Calculated properties

r2SCAN+rVV10 run on alpha-Bi2Te3, molybdenum interstitial (remark: this charge state isn't settled) finished: d_min(Mo–Te), q = +1 = 2.77 Å